At the PBE+U level, NaVO2F2 (P21/m, #11) shows a max. atomic spin moment m_s of 0.000 μ_B.
At the r2SCAN level, BaSrMn2O6 (P-6m2, #187) (uniaxial strain ε = -1.2% along [1-100]) (remark: not the ground state) shows a max. atomic spin moment m_s of 2.805 μ_B, an E_strained − E_unstrained of 1.013 meV per atom and a uniaxial stress σ (positive in tension) of -1.809 GPa.
At the r2SCAN level, rhodochrosite (MnCO3) (R-3c) (-1% biaxial strain in the (10-10) plane) shows a max. atomic spin moment m_s of 4.557 μ_B, an E_strained − E_unstrained of 1.083 meV per atom and an average in-plane stress (tensile positive) of -1.843 GPa. Measurements on unstrained MnCO3 (calcite, R-3c) find an ordered moment of 5 μB (for Mn).
According to PBE+U, LiSrV2F11 (I4/m) has a max. atomic spin moment m_s of 1.030 μ_B.
At the PBE+U level, Ba3Mn2O5 (Immm, #71) shows a max. atomic spin moment m_s of 4.330 μ_B.
At the r2SCAN level, Mn4Sb2O9 (Pbam, #55) shows a max. atomic spin moment m_s of 4.070 μ_B.
At the SCAN level, CsNaMnH6 (F-43m, #216) shows a max. atomic spin moment m_s of 3.030 μ_B.
According to r2SCAN, Cs4Rb2Mn2O7 (P21/c, #14) has a max. atomic spin moment m_s of 2.790 μ_B.